K2BrCl (P4/mmm), neutral Li interstitial, 32-atom cell
functional: HSE06
calculated widest gap near the Fermi level: 5.603 eV
calculated gap between filled and empty levels: 0.000 eV
largest spin moment on one atom: 0.005 μB